{"compound": "monoclinic As2Se3", "system": "Cl interstitial (Cl_i)", "method": "DD-RSH-CAM", "remark": "the guest may have taken a host atom's site; this charge state isn't settled", "dNN(Cl–As) at q = +3 [angstrom]": 2.23}